Computed values

Be4ZnTe5 in I-4m2 / mBEEF / reciprocal of the direction-averaged inverse hole effective mass: 0.325 m₀
AuZn$_5$ in F$\bar{4}$3m, cubic / RPA@r²SCAN / formation energy from the elements: -0.02 eV atom⁻¹
Co$_3$CuNi$_3$ in Cm, monoclinic / HSE06 / net spin moment: 1.24 μ_B/atom
GaLaO$_3$ in Pm$\bar{3}$m, cubic / BEEF-vdW / theoretical band gap: 3.40 eV [observed: GaLaO3 (orthorhombic perovskite, Pnma): band gap 4.4 eV]
Ni$_3$V in P6$_3$/mmc, hexagonal / r2SCAN / formation energy from the elements: -0.20 eV atom⁻¹
Ga$_4$HfTi$_5$ in P4/m, tetragonal / SCAN / density of states N(E) averaged over approximately E$_F$ ± 0.2 eV: 1.045 states/eV per atom
As$_2$Ba$_2$Ni in I4/mmm, tetragonal / r²SCAN+rVV10 / net spin moment: 0.39 μ_B/atom
InO$_4$V-V, -1% isotropic strain within the (100) plane / mBJ (remark: doubtful) / CBM effective mass: 4.29 m₀